Calculated properties

With HSE06 + SOC, we obtain for the junction between GaAs1−xSbx (x = 0.8125) and gallium antimonide, pseudomorphic on GaSb(110) an electron barrier from the first layer into the second of 0.329 eV, a hole barrier from the first layer into the second of -0.048 eV, a computed first layer's gap of 0.312 eV and a computed second layer's gap of 0.593 eV. Calculations on Tl3Pd on amorphous Al2O3 with r2SCAN with HSE06 band edges (remark: a learned potential made the glass; doubtful) yield a hole barrier of 4.547 eV. With r2SCAN+rVV10, we obtain for the calcium(111)/lanthanum hexaboride (111) interface a work of separation of 1.54 J/m², a work of adhesion (at most twice the metal's surface energy) of 1.12 J/m², a contact angle of 0 degrees and a spacing of 2.23 Å. Calculations on nickel triphosphide/AlGaN2(000-1) with DFT (r2SCAN) yield an interface energy of 1.98 J/m². With r2SCAN+rVV10 with HSE06 band edges, we obtain for copper gallium telluride (103) grown on silver aluminum selenide (103) (remark: not checked against measurements) a valence offset (film less substrate) of 1.22 eV and a conduction offset (film less substrate) of 0.10 eV. Calculations on Fm-3m LiI(100) on P63/mmc Al5C3N(0001) with r2SCAN+rVV10 with HSE06 band edges yield a valence offset (film less substrate) of -1.00 eV and a conduction offset (film less substrate) of 1.66 eV. With DFT (r2SCAN), we obtain for beryllium/beryllium telluride (001) an interface energy of 1.71 J/m². With r2SCAN with HSE06 band edges, we obtain for vanadium dihydride/indium phosphide (110) (remark: this method failed its lab check) an electron barrier of 0.23 eV and a hole barrier of 1.11 eV.